DFT results

Cs2Li3I5 (C2/m)
functional: PBEsol
formation energy: -1.5 eV per atom

LaY3Sc4Sb4 (I4mm, #107)
functional: r2SCAN
formation energy: -1.0 eV per atom

Y4InGa3Se2 (Pm, #6)
functional: r2SCAN
formation energy: -1.3 eV per atom

ZrSn3S3Se5 (P3m1, #156)
functional: r2SCAN-L
remark: doubtful: it includes the strain energy of another functional's geometry
formation energy: -0.7 eV per atom